First-principles data

## YScV2O8 [I-4m2]
r²SCAN results
frequency of the highest phonon mode: 981 cm-1
highest zone-center longitudinal optical phonon frequency: 976 cm-1
mean phonon frequency: 393 cm-1
Debye temperature from the mean lattice vibrational frequency: 753 K
width of the largest phonon bandgap: 256 cm-1
zero-point energy: 73.0 meV per atom

## lanthanum magnesium aluminum oxide (La$_{8}$MgAl$_{7}$O$_{24}$) [Pm$\bar{3}$m]
r²SCAN results
remark: has imaginary modes; may be too low, without LO-TO splitting
frequency of the highest phonon mode: 782 cm-1